Simulation summary

Pb3SnSe2Te2 (Fmm2); LDA (remark: doubtful: it includes the strain energy of another functional's geometry); E_f -0.35 eV/atom
Hf3Ti4C2N5 (R3m); r2SCAN; E_f -1.68 eV/atom
Zr2VTe6 (C2/m); r²SCAN+D3(BJ); E_f -0.83 eV/atom
SnCa2Te3 (P-3m1); PET-OMat-S (machine-learned potential); E_f -1.18 eV/atom
ordered Zr0.5Ti0.5Te2 (C2/m); vdW-DF3-opt2 (remark: doubtful: it includes the strain energy of another functional's geometry); E_f -0.80 eV/atom
CsZnAs (P-6m2); r²SCAN+SOC; E_f -0.57 eV/atom
AlGa2As3 (Cc); MACE-MPA-0 (machine-learned potential); E_f -0.40 eV/atom
PdCuNa2K2S4 (Cm); PET-OMAD-S (machine-learned potential); E_f -0.81 eV/atom
BaAg2SnS2Se2 (C2); r²SCAN+SOC (remark: doubtful: it includes the strain energy of another functional's geometry); E_f -0.90 eV/atom
Hg4TeSO8 (P2); MACE-MPA-0+D3(BJ) (machine-learned potential); E_f -0.92 eV/atom
In4MgLiSr6 (C2/m); rev-vdW-DF2 (remark: doubtful: it includes the strain energy of another functional's geometry); E_f -0.34 eV/atom
two-layer pseudowollastonite (CaSiO3); PBEsol; E_f -3.08 eV/atom; vs expt.: formation enthalpy = -377.4 kcal/mol (α (pseudowollastonite), 298 K)